Calculated properties

r2SCAN ΔSCF on r2SCAN+rVV10 geometries run on fluorinated anatase TiO2(101), with 5.2 terminal F and 5.2 bridging F per nm², O atom (bonded to H and C, and to Ti of the surface; donating an H bond to F) of intact adsorbed acetylacetone (enol), coverage 0.86 per nm² (remark: not checked against measurements; a bond of the surface opens) finished: O 1s core-level shift (CLS) vs. O bonded to H and C in gas-phase Hacac = 1.88 eV, initial-state part of the O 1s shift (relative to O bonded to H and C in gaseous Hacac) = 3.24 eV, final-state (screening) part of the O 1s shift (relative to O bonded to H and C in gaseous Hacac) = -1.36 eV
r2SCAN run on ZrSi2 in Cmcm, freestanding [001]-oriented nanowire, 0.59 nm in diameter,, 6 atoms per unit cell, composition Zr2Si4 (remark: magnetic here, unlike the bulk, perhaps spuriously) finished: Fermi-level DOS per atom = 0.363 states/(eV atom)
LDA on PBEsol geometries run on Rh in Fm-3m, randomly distributed substitutional Ge on Rh sites, N_defects/N_sites = 12.0/100 finished: Fermi-level DOS per atom = 1.2 states/(eV atom)
rev-vdW-DF2 run on bare Cu(110), ordered monolayer of the thiol C4H10S (R-SH → RS* + ½ H2, R = butyl), 3.72 molecules per nm², 1 per cell (remark: without the metal adatoms that real thiolates bind) finished: count of tail torsion angles in the gauche state = 0 per cell, mean number of surface anchoring bonds = 2 per molecule, average S–Cu bond length (molecule–surface) = 2.29 Å
PBEsol on HSE06 geometries run on HfSiO4 in I41/amd, Al on Si's site next to Si on Hf's site, charge 0, spin 1/2, about C1 symmetry, nucleus: O with 2 Si at 1.64 to 1.93 Å and 1 Hf at 2.19 Å, 2.48 Å from the atom with the most spin (remark: a lower, rearranged state exists) finished: ¹⁷O isotropic hyperfine coupling constant = -9.13 MHz, uniaxial hyperfine constant b of the oxygen-17 nucleus (A∥ = a + 2b) = -2.86 MHz, ¹⁷O quadrupole coupling constant = 4.10 MHz, spin density integrated over the atom's Voronoi cell = 0.017 electrons
harmonic transition-state theory on optB88-vdW//rev-vdW-DF2 run on reaction ScCp2Cl* → Sc(cyclo[CCHCHCHCH])CpCl* + H* on Al/Sc-terminated Al3Sc(111) precovered with 10.3 Sc per nm², periodic surface cell of 2.03 square nanometres (remark: the same calculation in rev-vdW-DF2 missed its lab check on clean surfaces' barriers; the surface itself rearranges; may be too fast, as any rise to the separated fragments isn't counted) finished: log10 of the reactive sticking coefficient at 300 °C = 0.0
r2SCAN run on Ge_Al at the (112)[1-10] symmetric tilt grain boundary in θ-CuAl2, Al substitutional site, 2.0 Å off the boundary plane, 1 solute/0.83 nm² (remark: not checked against measurements) finished: bulk-to-segregation-site energy difference for the solute, substitutional in bulk CuAl2 as reference (negative = exothermic segregation) = 0.05 eV
binary-encounter-Bethe (BEB) theory on G0W0 levels//ωB97X-D3(BJ) run on gaseous GaFBr2, name: dibromofluorogallium (remark: not checked against measurements) finished: σ_ion (total, electron impact, 100 eV) = 11.1 Å², σ_ion (total, electron impact, 200 eV) = 9.03 Å², σ_ion (total, electron impact, 500 eV) = 5.57 Å², σ_ion (total, electron impact, 1000 eV) = 3.48 Å²
ωB97M-V/SMD//B3LYP-D4 with no outer waters run on aqueous conversion of [Co(C2H3O2)2(H2O)4]⁺ (octahedral, singlet, ligand bound by 2 carboxyl O) to [Co(C2H3O2)2(H2O)3]⁺ (octahedral, singlet, ligand bound by 3 carboxyl O), balanced by liquid water; ligand, in any protonation state: acetate (remark: not checked against measurements) finished: standard free energy change ΔG° at 25 °C = 4.2 kJ mol⁻¹
RPBE on rescaled rev-vdW-DF2 geometries run on subsurface H interstitial in TiN(100), 1.4 H atoms/nm², lowest-energy site within 2.15 Å below the surface (remark: the same calculation in rev-vdW-DF2 missed its lab check on pure metals; reference state: run without spin, though it may be magnetic) finished: energy difference ΔE with respect to H at the surface adsorption site = 1.61 eV
DD-RSH-CAM run on rhombohedral BaTiO3, Li_Ba (remark: a further charge may be stable; this method missed its lab check) finished: highest stable charge state = 3 e, lowest stable charge state = -1 e
r2SCAN run on CaF2 in Fm-3m, vacancy of Ca next to interstitial F, in its lowest form at each charge (remark: not checked against measurements) finished: relaxation volume for q = -2, EF at the VBM = 20.5 Å^3, ΔV_rel (q = -2, EF = EC) = -1.0 Å^3
r2SCAN+rVV10 on rev-vdW-DF2 geometries run on clean Al(111), ordered monolayer of the thiol C4H10S (R-SH → RS* + ½ H2, R = butyl) (remark: this kind of calculation missed its lab check) finished: grafting density σ with minimum energy per molecule (σ = 3.63, 4.15 or 4.84) = 3.63 molecules/nm²
rev-vdW-DF2 on r2SCAN+rVV10 geometries run on Cs adatom on free-standing 1H-WS2 monolayer with a WS_6 vacancy, one W removed with all six nearest S (remark: the same calculation in r2SCAN+rVV10 missed its lab check; the empty opening is metastable) finished: Eb at the lowest-energy site, relative to the free atom (positive = bound) = 3.57 eV, ETS (through-sheet penetration, free atom = 0) = -1.90 eV, lowest-energy-site energy with respect to an adatom on the pristine monolayer = -2.19 eV, transition-state energy for passing through the sheet, relative to an adatom on the pristine sheet = -0.52 eV
HISS run on interstitial hydrogen in amorphous indium magnesium oxide (In:Mg = 5:1), simulation cell of 145 atoms, sample ID 6 (remark: a learned potential made the glass; the activation energy is too high, to judge by measurements on In-Ga-Zn oxides) finished: effective long-range hopping barrier with the deepest site as energy zero, charge +1 = 1.49 eV
harmonic transition-state theory on rev-vdW-DF2 run on dissociation of adsorbed N2H4 into 2 adsorbed NH2 on Ru(0001) with 2.0 preadsorbed CH2CHCHCH2 per nm², periodic surface cell of 1.02 square nanometres (remark: this method missed its lab check on clean surfaces' barriers; any barrier to entering the layer is left out) finished: log₁₀ of the reaction probability per gas-surface collision at 300 °C, without blocking by the layer = 0.0
PBEsol run on polar orthorhombic (Pca21) ZrO2 with Ti on 12.5% of the cation sites, (111) film at +2% biaxial strain, one quasi-random Zr28Ti4O64 cell, uniform polarization reversal with oxygen crossing the cation planes, through Pbcm (remark: not checked against measurements; the polar phase is strongly distorted) finished: ferroelectric switching barrier = 135.8 meV per formula unit, energy of the switched state relative to the initial state, with the dopant sites unchanged = 6.3 meV per formula unit, ½ΔP on switching, c-axis component = 82.2 μC/cm2
LAK ΔSCF on r2SCAN geometries run on non-crystalline Ga-Zn oxide of metal composition Ga:Zn = 2:1, Zn atom (with a share of the trapped electrons; neighbours O at 1.95, 1.96 and 2.04 Å; nearest metal Ga at 2.33 Å; 3.9 Å from the defect) at interstitial H (charge -1; as a hydroxyl; nearest metals Zn at 2.3 Å, Ga at 2.4 Å, Zn at 2.9 Å, Ga at 2.9 Å and Ga at 3.1 Å) (remark: not checked against measurements; a learned potential made the glass; metals trap two of the electrons; includes a lasting rearrangement of the glass; without the cell's charged background, about 0.2 eV higher per unit of positive charge) finished: Zn 2p core-level shift (CLS) from the mean Zn binding energy in the pristine film = -0.80 eV
ωB97X-D3(BJ) run on the reactant complex of the gas-phase ligand exchange MoH3Cl + SiH4 → MoH4 + SiH3Cl, triplet finished: Mo-Cl bond length (bond that breaks during the reaction) = 2.27 Å, molybdenum-chlorine bond order from Mayer analysis for the bond that the reaction breaks = 1.01, Si-H bond length (bond that breaks during the reaction) = 1.57 Å, silicon-hydrogen bond order from Mayer analysis for the bond that the reaction breaks = 0.57, Mo–H distance (bond formed in the reaction) = 1.83 Å, Mo-H Mayer bond order (bond formed by the reaction) = 0.35
r2SCAN+rVV10 on r2SCAN geometries run on an extra Ir atom in organosilicate glass (SiCOH) with one methyl group to three Si, mean over cells' lowest sites (remark: not checked against measurements; the glass is a bond-switching model; inside a band) finished: (2+/1+) thermodynamic transition level above the valence band edge = -0.26 eV
HSE06 run on Ga-on-Si substitution near the Si3N4/polar GaN interfaces, 2.8 Å into the amorphous Si3N4 from interface 2, the N face, (000-1), of GaN against Si3N4, at a site bonded to 4 N (remark: one site in one model; this method missed its lab check) finished: Fermi contact coupling of 14N at the atom carrying the most spin, charge state 0 = 25.5 MHz
r2SCAN run on amorphous phase of In-Ga-Zn-O with 5:1:3 cation stoichiometry, O atom (bonded to 2 In and 1 Zn; to 3 In and 1 Zn without the defect; 1.62 Å from the defect) at interstitial H (charge +1; as a hydroxyl; nearest metals In at 2.5 Å, In at 2.6 Å, Zn at 2.6 Å, In at 2.7 Å and Zn at 2.7 Å) (remark: such values missed their lab check; a learned potential made the glass) finished: C_Q (e²qQ/h) of ¹⁷O = -2.10 MHz, EFG asymmetry parameter η = 0.28
HSE06 run on Si, (Zn_Si–C_Si) defect complex, global-minimum configuration found for each charge state finished: change in defect formation energy at -1.5% volumetric strain under hydrostatic deformation, charge state -2, Fermi level at the VBM = -212 meV, change in defect formation energy at +1.5% volumetric strain under hydrostatic deformation, charge state -2, Fermi level at the VBM = 199 meV, formation energy relative to the unstrained crystal at -2% biaxial strain in the (001) plane, most stable orientation, defect charge -2, Fermi energy at the valence band edge = -563 meV, formation energy relative to the unstrained crystal at +2% biaxial strain in the (001) plane, most stable orientation, defect charge -2, Fermi energy at the valence band edge = -19 meV, formation enthalpy change of the defect in charge state -2 with uniaxial loading along [110] to -1% strain, preferred orientation, Fermi energy at the valence-band edge = -239 meV, formation enthalpy change of the defect in charge state -2 with uniaxial loading along [110] to +1% strain, preferred orientation, Fermi energy at the valence-band edge = -10 meV
transition-state theory on r2SCAN+rVV10 with PBEsol's prefactor run on a single Cu adatom at a close-packed step of V(110) (remark: this method missed its lab check on barriers; the program warned about an electronic state; the prefactor is assumed, and may be tenfold off) finished: exchange rate per path for step descent at 25 °C = 460000 s⁻¹, exchange rate per path for step descent at 100 °C = 9.5e+06 s⁻¹, exchange rate per path for step descent at 250 °C = 3e+08 s⁻¹, exchange rate per path for step descent at 400 °C = 2e+09 s⁻¹
optB88-vdW//rev-vdW-DF2 run on reaction Ti(N(CH3)2)3Cp(g) + 13 AlH(CH3)2(g) → Al3Ti(s) + Al(CH3)2Cp(g) + 9 Al(CH3)3(g) + 3 HCN(g) + 19/2 H2(g) (remark: this method missed its lab check, putting depositions too far uphill) finished: electronic energy of reaction = 0.94 eV, Gibbs reaction energy at 200 °C, all gases at 1 bar each = -4.42 eV, Gibbs reaction energy at 300 °C, all gases at 1 bar each = -5.38 eV, Gibbs reaction energy at 400 °C, all gases at 1 bar each = -6.35 eV
rev-vdW-DF2 on r2SCAN+rVV10 geometries run on amorphous-phase CaMgSi2O6, one N2 molecule, at one cell's bottleneck, in a ring of 2 Ca, 1 Mg, 4 Si and 7 O atoms, centred 2.17 Å from the nearest atom of the undisturbed glass, closest contact N to O 2.43 Å (remark: not checked against measurements; a learned potential made the glass; bonds of the glass change) finished: gas permeation barrier, taken as the maximum insertion energy along the easiest path through the glass with respect to the free gas = 1.80 eV, migration barrier from the lowest-energy site to the highest saddle point on the most favorable path through the glass = 2.07 eV
r2SCAN+rVV10 run on Cl-covered Ge(001)-2×1, reaction SiH4(g) + Cl* → SiH3* + HCl(g) (exchange with a surface group; the two bonds swap partners) at a surface Sn atom next to Ge, 2.56 nm² cell (remark: not checked against measurements) finished: Ea (relative to the adsorbed state) = 1.61 eV, transition-state energy relative to the separated reactants = 1.43 eV, backward barrier from the adsorbed products = 1.33 eV, overall kinetic barrier for reaction and desorption (largest cumulative climb between any state and a later one) = 1.61 eV
LAK on r2SCAN geometries run on non-crystalline In-Zn oxide of metal composition In:Zn = 2:1, O atom (bonded to 2 In and 2 Zn at 2.03 to 2.22 Å), quenched structure 8, no defects (remark: such values missed their lab check; a learned potential made the glass) finished: C_Q (e²qQ/h) of ¹⁷O = -1.75 MHz
r2SCAN + T-matrix and Boltzmann transport run on MgO, Bi_Mg, defect charge +3, concentration 1e20 cm⁻³, carrier-phonon scattering not included (remark: this method missed its lab check on dopants that give free carriers; the defect's scattering is probably a little low) finished: phonon thermal conductivity at 200 K = 42.2 W/mK, phonon thermal conductivity at 400 K = 25.9 W/mK, phonon thermal conductivity at 600 K = 18.2 W/mK
rev-vdW-DF2 run on α-cristobalite SiO2(101) slab bearing 4.9 single silanols (≡Si-OH) per square nanometer of surface, band of the Si-O stretch of OH bonded to Si (mixed with the torsion of OH bonded to Si; 2 modes per cell) at the reacting site after the step O-H* + Hf(NEtMe)4 → O-Hf(NEtMe)3* + HNEtMe, slab model with a cell area of 1.6 nm² (remark: such values missed their lab check in r2SCAN+rVV10; the product may have lower forms) finished: intensity-weighted mean harmonic frequency = 953 cm⁻¹
RPBE molecular dynamics run on bare W(110), one impact of a neutral 25 eV O atom, incident along the normal, on a line that passes 0.87 Å from W at the top and 0.84 Å from W 2.1 Å below the top, slab at 0 K (remark: not checked against measurements; one trajectory, not a mean) finished: final translational energy E_f of scattered O = 17.72 eV, E_out/Ein for reflected O = 70.9 %
HSE06 + one-dimensional multiphonon theory run on InP, Cu_In, total spin moment of 2 μB in the 0 charge state and 1 μB in the -1 charge state (remark: from an extrapolated curve; near or past the s-wave limit, so it only shows fast capture; such values missed their lab check badly, and real capture can be far faster) finished: hole capture cross-section σp at 300 K via direct multiphonon emission, defect charge q = -1 before capture = 6.3e-14 cm², hole capture cross-section σp at 150 K via direct multiphonon emission, defect charge q = -1 before capture = 4.8e-14 cm², hole capture cross-section σp at 450 K via direct multiphonon emission, defect charge q = -1 before capture = 7.1e-14 cm², direct multiphonon rate coefficient for hole capture at T = 300 K into the defect with initial charge q = -1 = 8.9e-07 cm³/s, activation energy of the hole capture cross section near 300 K for charge state -1 = 0.01 eV